At the PBEsol ΔSCF on r²SCAN+rVV10 geometries level, a Cl atom (in ClMoO2; bonded to Mo) of reacted MoO2Cl2 (split into ClMo (on Mo), 2 × O (on Mo) and Cl (on Mo)) on Mo(110) (clean surface) (coverage 0.89 per nm²) (remark: not checked against measurements; other products may be lower; a charge-transfer final state, so the main line may lie higher) shows a Cl 2p3/2 core-electron binding energy shift (ΔCEBE) relative to Cl bound to Mo in an isolated MoO$_2$Cl$_2$ molecule once the adsorbate-free substrate's work function is added of -3.99 eV.
According to PBEsol, wurtzite AlN alloyed with Li and Hf at 8.33% and 16.7% of the cation sites, respectively (stress-free, one quasi-random Al36Hf8Li4N48 cell) (remark: the same calculation in r2SCAN+rVV10 missed its lab check) has a square of the thickness-mode electromechanical coupling factor k$_t$ of 21.0 %.
At the DD-r²SCAN level, a tantalum-on-silicon substitution (Ta$_{Si}$) in zinc-blende CSi (in its lowest form at each charge) (remark: not checked against measurements) shows a diagonal component of the isotropic elastic dipole tensor, P$_{11}$ = P$_{22}$ = P$_{33}$ (charge state +1, E$_F$ at VBM, positive for lattice expansion) of 10.8 eV.
At the r2SCAN level, half-Heusler MgNiSb (remark: not checked against measurements) shows a ρ₀λ product (constant mean free path approximation) of 10.5 ×10⁻¹⁶ Ω m².
At the r2SCAN level, B32 CdLi (r2SCAN structure) shows a ρ₀λ product (constant mean free path approximation) of 10.1 ×10⁻¹⁶ Ω m².
At the r²SCAN+rVV10 level, tetragonal (P42/nmc) ZrO2 with Ca on 3.12% of the cation sites and compensating vacancies on 1.56% of the O sites (stress-free, one quasi-random Zr31CaO63 cell) (remark: not checked against measurements) shows a shortest pseudocubic lattice parameter of 5.091 angstrom, a median of the three pseudocubic lattice parameters of 5.091 angstrom and a longest pseudocubic lattice parameter of 5.190 angstrom.
At the transition-state theory on RPBE//r²SCAN+rVV10 level, the reaction B(CH3)3(g) → B(CH3)2* + CH3* (dissociative adsorption) at the two atoms of one dimer (bare Si and bare Si) on (001)-oriented Si with an otherwise H-saturated 2×1 surface reconstruction (2.36 nm² cell) (remark: r2SCAN+rVV10 missed its lab check on barriers) shows a log10 reaction rate (s⁻¹ per free site, from the gas, 1 Torr, 400 °C) of -4.0, a log10 reaction rate (s⁻¹ per free site, from the gas, 1 Torr, 600 °C) of -3.1, a log10 reaction rate (s⁻¹ per free site, from the gas, 1 Torr, 800 °C) of -2.4 and a log10 reaction rate (s⁻¹ per free site, from the gas, 1 Torr, 1000 °C) of -2.0.
According to r2SCAN, Li2AuSn2 [I41/amd] (r2SCAN structure) has an average Fermi velocity of 8.55 ×10⁵ m/s.